First-principles data

| Compound | Symmetry | Method | Remark | Result |
|---|---|---|---|---|
| BaSrPd2P2 | P-3m1, No. 164 | PET-OMat-S (machine-learned potential) | - | lowest ω_opt(Γ) (< 0 if imaginary) 66.43 cm-1 |
| NaLi3Be2Te4 | Cm | PBEsol | - | mean atomic volume 22 Å³/atom |
| Zn3SSeTe | Imm2 | r2SCAN | - | calculated band gap E_g 1.6 eV |
| Al3PAs2 | I4/mmm | MACE-MPA-0 (machine-learned potential) | without LO-TO splitting | highest-frequency Γ mode without LO–TO splitting 264 cm-1 |